- Ba3V2O8 (R-3m), As substituting for O (5-fold site), 1 in 16: r2SCAN+D3(BJ) energy of substitution 6.8 eV
- FeIrO$_{4}$ (I4$_{1}$md, No. 109), Mn replacing Fe, on 1 of 4 sublattice sites: r2SCAN+rVV10 (remark: doubtful: the cells may be in different spin or electronic states, so their differences needn't come from the stated change) energy of substitution -1.9 eV